First-principles data

* MnNiCl₄, ultrathin sheet, at the lattice parameters of CdNiCl₄: HSE max. atomic spin moment ms 4.477 μ_B
* spinel CdCr₂Se₄, under uniaxial strain of +1% in the [111] direction: GGA-PBE max. atomic spin moment ms 3.008 μ_B, strain energy per atom 0.576 meV/atom, σ (uniaxial, tension positive) 0.844 GPa
* Sr₂RuNbO₆ in P4/mmm, tetragonal: HSE max. atomic spin moment ms 0.832 μ_B
* MnSbO3 in C2/m: r²SCAN max. atomic spin moment ms 3.900 μ_B